Calculated properties

When Ti2ZrMoSe6S2 (C2) is calculated with HSE06 hybrid DFT (remark: doubtful: it includes the strain energy of another functional's geometry), the energy of formation is -1.2 eV per atom.

We ran HSEsol+SOC on Zr3Ta2C5 (zirconium tantalum carbide) (C2/m) and found that its density of states within about 0.4 eV of the Fermi level is 0.211 states/eV per atom.

When B on the C site in V4AgGaC2 (vanadium silver gallium carbide) (P-6m2) (1 in 8) is calculated with r2SCAN meta-GGA, the density of states within about 0.4 eV of the Fermi level is 0.565 states/eV per atom.

When the (110) surface of Pt-Pd-Cu compound Pt5PdCu4 (P4/mmm) (7.7 Å film) is calculated with EAM (force field), the surface energy is 2.4 J/m².

When the (010) surface of Ta-Nb-W compound TaNbW6 (Imm2) (6.7 Å film) is calculated with r2SCAN+SOC, the work function is 4.8 eV.

We ran GGA-PBEsol on MgHfSb (P4/nmm) and found that its volume is 22 Å³ per atom.

Experiment gives La2O3 (C-form, Ia-3) an optical gap of 5.6 eV (film, onset of strong absorption, UV absorption edge). We ran GGA-PBEsol on Na substituting for La (site 1 of 2) in cubic La2O3 (Ia-3) (1 in 16) and found that its computed widest gap near the Fermi level is 3.411 eV and its computed gap between filled and empty levels is 0.000 eV.

When TaVW4Mo2 (P-4m2) is calculated with r2SCAN+rVV10, the density of states within about 0.4 eV of the Fermi level is 0.429 states/eV per atom.

We ran TASK on Ir2BiSbSe2 (P21) and found that its median energy of the optical transitions is 3.668 eV.

We ran DFT-LDA on a freestanding sheet of ZrS2I2 (C2/m) (2 layers) and found that its ionization potential is 6.0 eV.

We ran HSE06 hybrid DFT on a neutral In vacancy defect (site 2 of 4) in In4Ga2PAs5 (P1) (36-atom cell, from the pure elements) (remark: doubtful: it includes the strain energy of another functional's geometry) and found that its defect formation energy is 4.5 eV.

We ran MS-PBEl on the La-Cu-Sn compound La2CuSn6 (Amm2) (remark: doubtful) and found that its density of states within about 0.2 eV of the Fermi level is 0.218 states/eV per atom.